{"formula": "HfTi2C2N", "sg": "P3m1", "xc": "DFT-HSE06", "theoretical energy band gap [eV]": 0.00}
{"formula": "K2IrO4", "sg": "C2/m", "case": "(001) face, 17.4 Å thick layer", "xc": "r2SCAN+D3(BJ)", "theoretical energy band gap [eV]": 0.00}
{"formula": "In3Ga2AsSb4", "sg": "Cm", "case": "(010) face, 6.7 Å thick layer", "xc": "DFT-HSE06", "theoretical energy band gap [eV]": 0.70}
{"formula": "W3TeO12", "sg": "R-3", "xc": "DFT-HSE06", "theoretical energy band gap [eV]": 3.19}
{"formula": "Zr3Rh2AuAl3", "sg": "P-62m", "case": "(10-10) face, 6.3 Å thick layer", "xc": "r2SCAN+SOC", "theoretical energy band gap [eV]": 0.00}
{"formula": "Cs2LiIrBr6", "sg": "P-3m1", "case": "(11-20) surface, 14.9 Å film", "xc": "DFT-r2SCAN", "theoretical energy band gap [eV]": 1.79}
{"formula": "Be3HgTe3S", "sg": "R3m", "xc": "DD-r2SCANH", "theoretical energy band gap [eV]": 1.85}
{"formula": "La3Pd", "case": "(100)-oriented film, t ≈ 7 Å, outermost La atoms replaced with Y", "xc": "DFT-HSE06", "theoretical energy band gap [eV]": 0.00}
{"formula": "MnPd10", "sg": "C2/m", "case": "(001) face, 5.9 Å thick layer", "xc": "DFT-PBEsol", "theoretical energy band gap [eV]": 0.00}
{"formula": "BiSb3SeTe5", "sg": "Cm", "xc": "DFT (LDA)", "remark": "doubtful: the gap is so narrow that the bands may be crossed or inverted", "theoretical energy band gap [eV]": 0.13}
{"formula": "CoCuSn2", "sg": "P-6m2", "case": "(11-20) face, 8.0 Å thick layer", "xc": "DFT-PBEsol", "theoretical energy band gap [eV]": 0.00}
{"formula": "La2Pd2Al3GaGe2", "sg": "C2", "xc": "DFT-PBEsol", "remark": "doubtful: it relaxed to a cell whose proportions differ from the given one's by over 8%", "theoretical energy band gap [eV]": 0.00}